Calculated properties

BaZrO$_3$ (space group I4/mcm, no. 140) was studied in r2SCAN meta-GGA, where its elastic modulus C$_{11}$ equals 275.5 GPa, its elastic modulus C$_{12}$ equals 93.83 GPa, its elastic modulus C$_{13}$ equals 93.63 GPa and its elastic modulus C$_{33}$ equals 318.1 GPa.
Within SG4, a (001)-oriented surface of GeSi$_5$ (space group P2/c, no. 13) (H-terminated 16.4 Å slab) (remark: doubtful: the cell's symmetry or starting geometry may have kept it from a lower structure) is found to have an IP of 4.6 eV.
Hf2Cu2GeSiBiSb (space group I212121) was studied in HSE06 hybrid DFT, where its computed E$_g$ equals 0.0 eV.
The (101) surface of LaCr2P2 (space group I4/mmm) (3.6 Å film) was studied in PBEsol+DMFT, where its largest lasting magnetic moment of any d shell in the paramagnetic regime equals 1.387 μB, its largest instantaneous d-shell moment m$_{inst}$ equals 2.476 μB and its mass enhancement factor equals 2.362.